According to DFT (r2SCAN), Ru3CuGa4 [R-3m] (at 8 GPa) has a change in volume of -3.615 %.